Task: estimate the ωB97M-V/C-PCM//B3LYP-D4 result for Si-Si scission by NH2O⁻(aq) (Si model cluster: SiHF2-SiH3) (3 further explicit waters, etchant at 1 mol/L, associative path) (remark: this method missed its lab check).
Answer: ΔGPC relative to isolated reactants (T = 25 °C) -177.0 kJ mol⁻¹